{"formula": "5-layer stack of MoS2 in AbA CaC AbA BaB AcA stacking", "case": "sites lettered from the bottom, anions in capitals", "xc": "r2SCAN+rVV10", "remark": "not checked against measurements", "K-point conduction-band minimum (CBM) measured from the upper-surface vacuum level [eV]": -4.499, "CBM weight on layer 1 from the bottom [%]": 0.00, "CBM weight on layer 2 from the bottom [%]": 100, "CBM weight on layer 3 from the bottom [%]": 0.00, "CBM weight on layer 4 from the bottom [%]": 0.00, "CBM weight on layer 5 from the bottom [%]": 0.00}
{"formula": "5-layer stack of WS2 in AbA BcB CbC AcA CbC stacking", "case": "sites lettered from the bottom, anions in capitals", "xc": "r2SCAN+rVV10", "remark": "not checked against measurements", "energy of the conduction band bottom at 0.53 of the Γ-to-K line with the top-side vacuum level set to zero [eV]": -4.089, "CBM weight on layer 1 from the bottom [%]": 9, "CBM weight on layer 2 from the bottom [%]": 23, "CBM weight on layer 3 from the bottom [%]": 31, "CBM weight on layer 4 from the bottom [%]": 29, "CBM weight on layer 5 from the bottom [%]": 8}
{"formula": "5-layer stack of WSe2 in AbA BcB CbC BaB AcA stacking", "case": "sites lettered from the bottom, anions in capitals", "xc": "r2SCAN+rVV10", "remark": "not checked against measurements", "energy of the conduction band bottom at 0.53 of the Γ-to-K line with the top-side vacuum level set to zero [eV]": -3.915, "CBM weight on layer 1 from the bottom [%]": 16, "CBM weight on layer 2 from the bottom [%]": 34, "CBM weight on layer 3 from the bottom [%]": 35, "CBM weight on layer 4 from the bottom [%]": 13, "CBM weight on layer 5 from the bottom [%]": 3}
{"formula": "5-layer stack of BN in Ab Bc Cb Ba Ac stacking", "case": "sites lettered from the bottom, anions in capitals", "xc": "rev-vdW-DF2 with spin-orbit coupling", "remark": "not checked against measurements", "CBM at M vs. vacuum (top surface) [eV]": -1.603, "CBM weight on layer 1 from the bottom [%]": 2, "CBM weight on layer 2 from the bottom [%]": 10, "CBM weight on layer 3 from the bottom [%]": 25, "CBM weight on layer 4 from the bottom [%]": 33, "CBM weight on layer 5 from the bottom [%]": 30}